Formula & Space group & Case & Theory & Remark & Isotropic HFCC for lanthanum-139 [MHz] & b(¹³⁹La) (A∥ = a$_{iso}$ + 2b) [MHz] \\
\hline
hexagonal La$_{2}$O$_{3}$ & P-3m1 & Bi on the La site, charge +1, spin 1/2, about C3v symmetry, nucleus: La with 7 O at 2.38 to 2.75 Å, 5.32 Å from the atom with the most spin, mean of 3 alike & HSE06 hybrid DFT & this charge is never the stable one; the isotropic part lacks core polarization & 8.05 & 3.29 \\